First-principles data

[PBE0-D3(BJ)/SMD//B3LYP-D4] Ga-O hydrolysis step in acidic wet etching of Ga2O3 (modeled by the Ga(OH)2(H2O)-OGa(OH)2(H2O) cluster) with aqueous H3O⁺, extra explicit H2O: 3, etchant: 1 mol/L, reaction type: hydrolysis (remark: this method missed its lab check; includes the metal's uptake of water; the metal may hold too few waters; forms with a further bridge, which can be much lower, were left out): Gibbs energy of the reactant complex relative to the separated reactants (25 °C) = -12.5 kJ/mol, Gibbs energy of the transition state relative to the separated reactants (Ga-O breaks, 25 °C) = 20.0 kJ/mol, Gibbs energy of the product complex relative to the separated reactants (25 °C) = -7.1 kJ/mol
[DLPNO-CCSD(T)/CBS//B3LYP-D4 plus ωB97M-V/SMD solvation] aqueous-phase hydrolysis of the Si-Ge linkage by water in the SiH2(GeH3)-GeH3 cluster representing SiGe, 1 extra explicit H2O, pure water, direct path, no adduct (remark: this method missed its lab check): Gibbs energy of the reactant complex relative to the separated reactants (25 °C) = 22.6 kJ/mol, Gibbs energy of the transition state relative to the separated reactants (Si-O forms, Si-Ge breaks and H transfer, 25 °C) = 153.9 kJ/mol, Gibbs energy of the product complex relative to the separated reactants (25 °C) = -26.3 kJ/mol
[PBE0-D3(BJ)/SMD//B3LYP-D4] aqueous cleavage of the Sn-O bond of Sn(OH)3-OIn(OH)2(H2O) (a cluster model of an oxide of In, Ga, Zn or Sn, such as IGZO or ITO) by acid hydrolysis with H3O⁺, extra explicit H2O: 3, etchant: 1 mol/L, reaction type: hydrolysis (remark: this method missed its lab check; includes the metal's uptake of water; the metal may hold too few waters; forms with a further bridge, which can be much lower, were left out): Gibbs energy of the reactant complex relative to the separated reactants (25 °C) = -104.2 kJ/mol, Gibbs energy of the transition state relative to the separated reactants (Sn-O breaks and H transfer, 25 °C) = -56.1 kJ/mol, Gibbs energy of the product complex relative to the separated reactants (25 °C) = -80.8 kJ/mol
[ωB97M-V/SMD//B3LYP-D4] H3O⁺-assisted cleavage of the Si-Si bond in the silicon model cluster Si(SiH3)(OH)2-SiH3 by HF in water, 3 additional explicit water molecules, 1 M preassociated etchant, associative pathway (remark: this method missed its lab check): Gibbs energy of the reactant complex relative to the separated reactants (25 °C) = 20.4 kJ/mol
[ωB97M-V/C-PCM//B3LYP-D4] acid hydrolysis of the Si–N bond in the silicon nitride cluster model Si(NH2)2(OH)-NHSiH3 by H3O⁺ in aqueous solution, 6 added explicit waters, c(etchant) = 1 mol/L, along the associative path (remark: this method missed its lab check): Gibbs energy of the reactant complex relative to the separated reactants (25 °C) = -24.8 kJ/mol, Gibbs energy of the first transition state relative to the separated reactants (Si-O forms, 25 °C) = 1.0 kJ/mol, Gibbs energy of the first intermediate relative to the separated reactants (adduct, 25 °C) = -18.0 kJ/mol, Gibbs energy of the second transition state relative to the separated reactants (2 H transfers, 25 °C) = -7.4 kJ/mol, Gibbs energy of the second intermediate relative to the separated reactants (adduct, 25 °C) = -13.7 kJ/mol, Gibbs energy of the third intermediate relative to the separated reactants (adduct, 25 °C) = -66.7 kJ/mol
[r2SCAN-D4/SMD//B3LYP-D4] the aqueous cleavage of the Si-Si bond of SiH(SiH3)2-SiH3 (a cluster model of silicon) by water, 4 further explicit waters, in pure water, direct path with no adduct (remark: this method missed its lab check): Gibbs energy of the reactant complex relative to the separated reactants (25 °C) = 24.9 kJ/mol, Gibbs energy of the transition state relative to the separated reactants (Si-O forms, Si-Si breaks and H transfer, 25 °C) = 140.7 kJ/mol, Gibbs energy of the product complex relative to the separated reactants (25 °C) = -23.0 kJ/mol
[r2SCAN-D4/SMD//B3LYP-D4] aqueous-phase Si–F hydrolysis of Si(OH)3-F by H2O, associative pathway in pure water, 2 extra explicit H2O (remark: this method missed its lab check): Gibbs energy of the reactant complex relative to the separated reactants (25 °C) = 2.2 kJ/mol, Gibbs energy of the first transition state relative to the separated reactants (Si-O forms, 25 °C) = 33.0 kJ/mol, Gibbs energy of the first intermediate relative to the separated reactants (adduct, 25 °C) = 30.2 kJ/mol, Gibbs energy of the second intermediate relative to the separated reactants (adduct, 25 °C) = 51.0 kJ/mol, Gibbs energy of the third transition state relative to the separated reactants (Si-F breaks and 2 H transfers, 25 °C) = 66.4 kJ/mol, Gibbs energy of the product complex relative to the separated reactants (25 °C) = 27.5 kJ/mol
[LC-ωPBE-D3(BJ)/SMD//B3LYP-D4] the aqueous oxidation of the Si-H bond of Si-H at a corner of a ten-atom cage cut from silicon and capped with H, as on a (111) face (a cluster model of silicon) by peracetic acid with HF, 3 further explicit waters, etchant at 1 mol/L, its parts already together, one-step oxidation (remark: this method missed its lab check): Gibbs energy of the reactant complex relative to the separated reactants (25 °C) = 18.4 kJ/mol, Gibbs energy of the transition state relative to the separated reactants (Si-O forms, H-O forms, Si-H breaks, O-O breaks and 2 H transfers, 25 °C) = 153.6 kJ/mol, Gibbs energy of the product complex relative to the separated reactants (25 °C) = -385.6 kJ/mol
[r2SCAN-D4/SMD//B3LYP-D4] Hf-O bond scission by aqueous HF2⁻ in Hf(OSiH3)2(OH)-OSiH3 (a model cluster for Hf silicate), with 3 extra explicit water molecules and 1 M etchant, route where the new group first attaches to the metal (remark: this method missed its lab check; includes the metal's uptake of water; the metal may hold too few waters; forms with a further bridge, which can be much lower, were left out): Gibbs energy of the reactant complex relative to the separated reactants (25 °C) = -55.4 kJ/mol, Gibbs energy of the first transition state relative to the separated reactants (Hf-F forms, 25 °C) = -11.5 kJ/mol, Gibbs energy of the first intermediate relative to the separated reactants (with the bond whole and a new group other than water on the metal, 25 °C) = -84.1 kJ/mol, Gibbs energy of the second transition state relative to the separated reactants (Hf-F forms, 25 °C) = -50.2 kJ/mol, Gibbs energy of the second intermediate relative to the separated reactants (with the bond whole and a new group other than water on the metal, 25 °C) = -110.3 kJ/mol, Gibbs energy of the third transition state relative to the separated reactants (H transfer, 25 °C) = -91.8 kJ/mol
[r2SCAN-D4/SMD//B3LYP-D4] Ge-Si bond oxidation in an aqueous medium with ClO⁻ as the oxidant (SiGe represented by a GeH(SiH3)(OH)-SiH3 cluster), explicit solvation by 3 extra waters, 1 molar etchant, oxidation in more than one elementary step (remark: this method missed its lab check): Gibbs energy of the reactant complex relative to the separated reactants (25 °C) = 16.2 kJ/mol, Gibbs energy of the first transition state relative to the separated reactants (Si-O forms, 25 °C) = 35.6 kJ/mol, Gibbs energy of the intermediate relative to the separated reactants (with the bond whole, 25 °C) = 21.4 kJ/mol, Gibbs energy of the second transition state relative to the separated reactants (Ge-O forms, Ge-Si breaks and O-Cl breaks, 25 °C) = 14.7 kJ/mol, Gibbs energy of the product complex relative to the separated reactants (25 °C) = -401.5 kJ/mol
[r2SCAN-D4/SMD//B3LYP-D4] aqueous cleavage of the Ge-Ge bond of GeH3-GeH3 (a cluster model of germanium) by water (helped by H3PO4), with 3 extra water molecules treated explicitly, 1 mol L⁻¹ etchant, direct pathway involving no adduct (remark: this method missed its lab check): Gibbs energy of the reactant complex relative to the separated reactants (25 °C) = 23.4 kJ/mol, Gibbs energy of the first transition state relative to the separated reactants (Ge-O forms, Ge-Ge breaks and H transfer, 25 °C) = 169.2 kJ/mol, Gibbs energy of the intermediate relative to the separated reactants (with the bond broken and a new group on the center, 25 °C) = 161.6 kJ/mol, Gibbs energy of the second transition state relative to the separated reactants (2 H transfers, 25 °C) = 158.6 kJ/mol, Gibbs energy of the product complex relative to the separated reactants (25 °C) = 40.6 kJ/mol
[PBE0-D3(BJ)/SMD//B3LYP-D4] aqueous cleavage of the Si-N bond of Si(OSi(OH)3)(OH)2-NHSiH3 (a cluster model of nitride with silica on it) by H3PO4 with H3O⁺, 3 additional explicit water molecules, 1 M preassociated etchant, associative pathway (remark: this method missed its lab check): Gibbs energy of the reactant complex relative to the separated reactants (25 °C) = 5.1 kJ/mol, Gibbs energy of the first transition state relative to the separated reactants (Si-O forms, 25 °C) = 21.4 kJ/mol, Gibbs energy of the intermediate relative to the separated reactants (adduct, 25 °C) = -4.0 kJ/mol, Gibbs energy of the second transition state relative to the separated reactants (Si-N breaks, 25 °C) = 11.6 kJ/mol, Gibbs energy of the product complex relative to the separated reactants (25 °C) = -54.4 kJ/mol
[r2SCAN-D4/SMD//B3LYP-D4] aqueous SiF3-NHSi(CH3)3 + F⁻ reaction (Si–N cleavage, SiCN cluster model), 3 added explicit waters, c(etchant) = 1 mol/L, along the associative path (remark: this method missed its lab check): Gibbs energy of the reactant complex relative to the separated reactants (25 °C) = 21.4 kJ/mol, Gibbs energy of the first transition state relative to the separated reactants (Si-F forms, 25 °C) = 21.8 kJ/mol, Gibbs energy of the first intermediate relative to the separated reactants (adduct, 25 °C) = -18.0 kJ/mol, Gibbs energy of the second transition state relative to the separated reactants (Si-O forms, 25 °C) = 19.4 kJ/mol, Gibbs energy of the second intermediate relative to the separated reactants (adduct, 25 °C) = 16.7 kJ/mol, Gibbs energy of the third transition state relative to the separated reactants (2 H transfers, 25 °C) = 15.3 kJ/mol
[r2SCAN-D4/SMD//B3LYP-D4] the aqueous cleavage of the Ti-O bond of TiF3-OTi(OH)3 (a cluster model of TiO2) by water, 3 further explicit waters, in pure water, hydrolysis (remark: this method missed its lab check; includes the metal's uptake of water; the metal may hold too few waters; forms with a further bridge, which can be much lower, were left out): Gibbs energy of the reactant complex relative to the separated reactants (25 °C) = -53.3 kJ/mol, Gibbs energy of the transition state relative to the separated reactants (Ti-O breaks, 25 °C) = -6.0 kJ/mol, Gibbs energy of the product complex relative to the separated reactants (25 °C) = -20.5 kJ/mol
[r2SCAN-D4/SMD//B3LYP-D4] oxidative attack of aqueous H2O2 on the Si–C bond of the Si(OH)2F-CH3 cluster used to model a low-κ organosilicate, explicit solvation by 3 extra waters, 1 molar etchant, oxidation in more than one elementary step (remark: this method missed its lab check): Gibbs energy of the reactant complex relative to the separated reactants (25 °C) = 12.2 kJ/mol, Gibbs energy of the intermediate relative to the separated reactants (adduct, 25 °C) = 63.9 kJ/mol, Gibbs energy of the second transition state relative to the separated reactants (C-O forms, Si-C breaks and O-O breaks, 25 °C) = 105.0 kJ/mol, Gibbs energy of the product complex relative to the separated reactants (25 °C) = -319.0 kJ/mol
[r2SCAN-D4/SMD//B3LYP-D4] aqueous cleavage of the Si-Si bond of SiF-Si across the dimer of a nine-atom cage cut from Si(100) and capped with H (a cluster model of silicon) by water, associative pathway in pure water, 3 extra explicit H2O (remark: this method missed its lab check): Gibbs energy of the reactant complex relative to the separated reactants (25 °C) = 21.6 kJ/mol, Gibbs energy of the first transition state relative to the separated reactants (Si-O forms and H transfer, 25 °C) = 64.9 kJ/mol, Gibbs energy of the first intermediate relative to the separated reactants (adduct, 25 °C) = 52.5 kJ/mol, Gibbs energy of the second transition state relative to the separated reactants (Si-Si breaks, 25 °C) = 64.5 kJ/mol, Gibbs energy of the second intermediate relative to the separated reactants (with the bond broken and a new group on the center, 25 °C) = 50.0 kJ/mol, Gibbs energy of the third transition state relative to the separated reactants (2 H transfers, 25 °C) = 43.3 kJ/mol
[r2SCAN-D4/SMD//B3LYP-D4] water-induced Ge–O bond scission in the SiGe-oxide model cluster Ge(OH)3-OSiH3 in aqueous media, associative pathway in pure water, 4 extra explicit H2O (remark: this method missed its lab check): Gibbs energy of the reactant complex relative to the separated reactants (25 °C) = 8.1 kJ/mol, Gibbs energy of the first intermediate relative to the separated reactants (adduct, 25 °C) = 22.7 kJ/mol, Gibbs energy of the second intermediate relative to the separated reactants (adduct, 25 °C) = 32.6 kJ/mol, Gibbs energy of the third intermediate relative to the separated reactants (adduct, 25 °C) = 35.7 kJ/mol, Gibbs energy of the product complex relative to the separated reactants (25 °C) = 16.8 kJ/mol
[PBE0-D3(BJ)/SMD//B3LYP-D4] cleavage of the Al–N bond by HBr in water for the AlCl2(H2O)-NH2 cluster model of AlN, 3 more waters included explicitly, 1 mol dm⁻³ etchant with its components already associated, metal first takes up the new ligand (remark: this method missed its lab check; includes the metal's uptake of water; the metal may hold too few waters): Gibbs energy of the reactant complex relative to the separated reactants (25 °C) = -31.2 kJ/mol, Gibbs energy of the first transition state relative to the separated reactants (Al-Br forms, 25 °C) = 3.2 kJ/mol, Gibbs energy of the intermediate relative to the separated reactants (with the bond whole and a new group other than water on the metal, 25 °C) = 1.8 kJ/mol, Gibbs energy of the second transition state relative to the separated reactants (Al-N breaks and H transfer, 25 °C) = 61.2 kJ/mol, Gibbs energy of the product complex relative to the separated reactants (25 °C) = -10.6 kJ/mol
[r2SCAN-D4/SMD//B3LYP-D4] the aqueous cleavage of the Si-O bond of Si(OH)3-OH by acid hydrolysis with H3O⁺, 2 further explicit waters, etchant at 1 mol/L, associative path (remark: this method missed its lab check; probably too high, as the hydronium must stay beside the bond): Gibbs energy of the reactant complex relative to the separated reactants (25 °C) = 24.7 kJ/mol, Gibbs energy of the first transition state relative to the separated reactants (Si-O forms, 25 °C) = 55.5 kJ/mol, Gibbs energy of the intermediate relative to the separated reactants (adduct, 25 °C) = 52.5 kJ/mol, Gibbs energy of the second transition state relative to the separated reactants (Si-O breaks and H transfer, 25 °C) = 54.1 kJ/mol, Gibbs energy of the product complex relative to the separated reactants (25 °C) = 24.7 kJ/mol
[PBE0-D3(BJ)/SMD//B3LYP-D4] aqueous oxidation of the Si-B bond of SiH2(OH)-BH3⁻ (a cluster model of boron-doped silicon) by ClO⁻, etchant conc. 1 M, single-step oxidation, 3 added explicit H₂O (remark: this method missed its lab check; continuum solvation is poor at so high a charge): Gibbs energy of the reactant complex relative to the separated reactants (25 °C) = 28.4 kJ/mol, Gibbs energy of the transition state relative to the separated reactants (Si-O forms, B-O forms, Si-B breaks and O-Cl breaks, 25 °C) = 77.3 kJ/mol, Gibbs energy of the product complex relative to the separated reactants (25 °C) = -427.8 kJ/mol
[LC-ωPBE-D3(BJ)/SMD//B3LYP-D4] aqueous-phase oxidation of the Ge-Ge bond of GeH(GeH3)(OH)-GeH3 (Ge cluster model) by H2O2 + NH3, 3 additional explicit water molecules, 1 M preassociated etchant, single-step oxidation (remark: this method missed its lab check): Gibbs energy of the reactant complex relative to the separated reactants (25 °C) = 17.2 kJ/mol, Gibbs energy of the transition state relative to the separated reactants (2 Ge-O bonds form, Ge-Ge breaks, O-O breaks and H transfer, 25 °C) = 135.3 kJ/mol, Gibbs energy of the product complex relative to the separated reactants (25 °C) = -345.0 kJ/mol
[ωB97M-V/SMD//B3LYP-D4] the aqueous cleavage of the Ge-H bond of GeH2(SiH3)-H (a cluster model of SiGe) by water (helped by H3PO4), 3 further explicit waters, etchant at 1 mol/L, direct path with no adduct (remark: this method missed its lab check): Gibbs energy of the reactant complex relative to the separated reactants (25 °C) = 27.4 kJ/mol, Gibbs energy of the transition state relative to the separated reactants (Ge-O forms, Ge-H breaks and 2 H transfers, 25 °C) = 156.4 kJ/mol, Gibbs energy of the product complex relative to the separated reactants (25 °C) = 32.3 kJ/mol
[LC-ωPBE-D3(BJ)/SMD//B3LYP-D4] aqueous oxidation of the Ge-Ge bond of Ge(OGeH3)(GeH3)2-GeH3 (a cluster model of germanium under its native oxide) by H2O2, etchant conc. 1 M, single-step oxidation, 3 added explicit H₂O (remark: this method missed its lab check): Gibbs energy of the reactant complex relative to the separated reactants (25 °C) = 18.1 kJ/mol, Gibbs energy of the transition state relative to the separated reactants (2 Ge-O bonds form, Ge-Ge breaks and O-O breaks, 25 °C) = 172.0 kJ/mol, Gibbs energy of the product complex relative to the separated reactants (25 °C) = -350.8 kJ/mol
[PBE0-D3(BJ)/SMD//B3LYP-D4] Sc-N hydrolysis step in acidic wet etching of ScN (modeled by the ScF2(H2O)-NHSc(OH)2(H2O) cluster) with aqueous H3O⁺, extra explicit H2O: 3, etchant: 1 mol/L, reaction type: hydrolysis (remark: this method missed its lab check; includes the metal's uptake of water; the metal may hold too few waters; forms with a further bridge, which can be much lower, were left out): Gibbs energy of the reactant complex relative to the separated reactants (25 °C) = -106.5 kJ/mol, Gibbs energy of the transition state relative to the separated reactants (Sc-N breaks and H transfer, 25 °C) = -56.8 kJ/mol, Gibbs energy of the product complex relative to the separated reactants (25 °C) = -156.3 kJ/mol